Calculated properties

1. gaseous AsH(iPr), name: hydrido(isopropyl)arsenic: ωB97M-V without VV10//ωB97X-D3(BJ) (remark: not checked against measurements) rotationally averaged electronic polarisability in the static limit 10.7 Å³
2. the gas-phase dissociation iPr-amd → (CH3)2CHNC(CH3)N + iPr, parent molecule: the neutral radical of the N,N'-diisopropylacetamidinato ligand: PBE0-D3(BJ)//ωB97X-D3(BJ) (remark: not checked against measurements) D_0 3.03 eV
3. low-density a-InGaZnO<sub>4</sub> (ρ = 5.24 g/cm³), O atom (bonded to 3 In; 3.76 Å from the defect) at an O vacancy (charge +2; the missing O was bonded to 2 In and 1 Zn; nearest metals In at 2.0 Å, In at 2.1 Å, Zn at 2.3 Å, Ga at 3.1 Å and Zn at 3.2 Å): DFT (r2SCAN) (remark: not checked against measurements; a learned potential made the glass; includes a lasting rearrangement of the glass; without the cell's charged background, about 0.2 eV higher per unit of positive charge; with the core hole its sign may differ) initial-state ΔBE(O 1s) vs. the O mean in the defect-free film -0.08 eV, defect-induced initial-state shift in the O 1s binding energy of the same atom 0.24 eV
4. splitting of the silicon model compound Si(SiH<sub>3</sub>)(OH)<sub>2</sub>-SiH<sub>3</sub> at the Si-Si bond by the OH⁻ anion in water, 3 further explicit waters, etchant at 1 mol/L, associative path: ωB97M-V/SMD//B3LYP-D4 (remark: this method missed its lab check) effective activation Gibbs energy at 25 °C (maximum rise above the lowest preceding minimum, reactants included) 44.3 kJ mol⁻¹, log10(k<sub>Eyring</sub>/s⁻¹) per bond at 25 °C with 1 mol/L etchant 5.0, per-bond log_10(k<sub>TST</sub>/L mol⁻¹ s⁻¹) at 25 °C in the dilute limit 6.9
5. Si in Fd-3m, #227, in shear on (001) along [100], other stresses relaxed: DFT (r2SCAN) (remark: not checked against measurements; in r2SCAN an instability sets in before the peak) engineering shear strain at peak shear stress 25.6 %
6. amorphous In-Ga-Zn oxide (In:Ga:Zn = 1:1:4), O atom (bonded to 1 Ga and 2 Zn; to 1 Ga and 3 Zn without the defect; 1.57 Å from the defect) at interstitial H (charge +1; as a hydroxyl; nearest metals Zn at 2.3 Å, Zn at 2.4 Å, Zn at 2.4 Å, In at 2.5 Å and Zn at 2.6 Å): HSE06 on r²SCAN geometries (remark: such values missed their lab check; a learned potential made the glass; includes a lasting rearrangement of the glass) ¹⁷O NMR quadrupolar coupling parameter C_Q 3.72 MHz
7. Ru (0001), bare, tricarbonyl(cycloheptatriene)molybdenum adsorbed, 1.01 nm² cell: r²SCAN+rVV10 (remark: the adsorbed molecule has a nearly broken bond) molecular adsorption energy (negative if bound) -5.19 eV
8. TiCl<sub>2</sub>* → TiCl* + Cl* on N/Ti-terminated TiN(100): RPBE//rev-vdW-DF2 (remark: this method puts whole depositions too far uphill) energy change of the surface reaction, each species adsorbed on its own 1.32 eV
9. α-quartz SiO<sub>2</sub> in P3<sub>2</sub>21, #154, defect pair of a germanium atom occupying a silicon lattice site and a germanium atom occupying a silicon lattice site, charge -1, spin 1/2, about C1 symmetry, nucleus: Ge with 4 O at 1.79 to 1.92 Å, part of the defect and with the most spin: hybrid DFT (HSE06) (remark: this charge is never the stable one; the isotropic part lacks core polarization) smallest-magnitude principal value of the ⁷³Ge hyperfine tensor -613 MHz, ⁷³Ge A-tensor principal component (second largest in magnitude) -617 MHz, germanium-73 hyperfine interaction along the principal axis of strongest coupling -650 MHz
10. gas-phase reaction GaH3 + H2S → GaH2(SH) + H2: ωB97M(2)//PBE0-D3(BJ) (remark: not checked against measurements) enthalpy change of the reaction at 298 K -84.6 kJ mol⁻¹
11. gas-phase dissociative electron attachment e⁻ + Rh(MeCp)(C4H6) → Rh(C4H6) + MeCp⁻, ligand: butadiene: ωB97M-V//ωB97X-D3(BJ) (remark: not checked against measurements) E<sub>th</sub> (thermochemical, 0 K) 2.63 eV
12. intermediate in the gas-phase ligand metathesis Ni(CH<sub>2</sub>CHCH<sub>2</sub>)<sub>2</sub> + AlH<sub>3</sub> → NiH(CH<sub>2</sub>CHCH<sub>2</sub>) + AlH<sub>2</sub>(CH<sub>2</sub>CHCH<sub>2</sub>), singlet, with both the old and the new bonds: ωB97X-D3(BJ) Ni–C distance (bond broken in the reaction) 2.10 Å, Mayer bond order of the Ni–C bond broken in the reaction 0.89, Al–H distance (bond broken in the reaction) 1.78 Å, Mayer bond order of the Al–H bond broken in the reaction 0.42, Ni-H bond distance (bond that forms during the reaction) 1.55 Å, Mayer bond index of the Ni-H bond that the reaction creates 0.55